rhombohedral InZn16Y2 in R3m, No. 160 by r²SCAN => rigidity modulus 62 GPa, Young's modulus 151 GPa
tetragonal In3Pd4Sc in I4/mmm, No. 139 by r²SCAN => rigidity modulus 41 GPa, Young's modulus 113 GPa
Ba15CuHf16O48 in I4mm by PBEsol => rigidity modulus 99 GPa, Young's modulus 248 GPa
monoclinic Pd2La2Ge in C2/c, No. 15 by r²SCAN => rigidity modulus 26 GPa, Young's modulus 72 GPa
τ-Ni21Sc2B6 by r²SCAN => rigidity modulus 95 GPa, Young's modulus 251 GPa
Cu13Si2 in Cmcm by r²SCAN => rigidity modulus 53 GPa, Young's modulus 145 GPa
farringtonite-type MgCo2P2O8 by r²SCAN => rigidity modulus 38 GPa, Young's modulus 100 GPa
TiPtAl in P63/mmc by r²SCAN => rigidity modulus 59 GPa, Young's modulus 158 GPa
YTiSi in P4/nmm by r2SCAN+rVV10 => rigidity modulus 61 GPa, Young's modulus 151 GPa
B2 TlLi by r²SCAN => rigidity modulus 18 GPa, Young's modulus 45 GPa
tetragonal Ti3Si2 in P4/mbm, No. 127 by r2SCAN+rVV10 => rigidity modulus 115 GPa, Young's modulus 276 GPa
cubic GaTiCu2 in Fm-3m, No. 225 by r²SCAN => rigidity modulus 53 GPa, Young's modulus 141 GPa
rhombohedral CuTbO2 in R-3m, No. 166 by r²SCAN => rigidity modulus 35 GPa, Young's modulus 97 GPa
rhombohedral Pd4La3 in R-3, No. 148 by r²SCAN => rigidity modulus 17 GPa, Young's modulus 47 GPa
trigonal Zr2HfN3 in P-3m1, No. 164 by r²SCAN => rigidity modulus 161 GPa, Young's modulus 403 GPa
tetragonal Mn4HfP2 in P42/mnm, No. 136 by r²SCAN => rigidity modulus 86 GPa, Young's modulus 211 GPa